Computed values

DFT-HSE06 predicts that orthorhombic Zr₄Sr₂CaBaO₁₂ (Imm2) (remark: doubtful: it includes the strain energy of another functional's geometry) has an alloy formation enthalpy from the Amm2 parent compounds BaSrZr₂O₆ and CaSrZr₂O₆ of 3.202 meV atom⁻¹.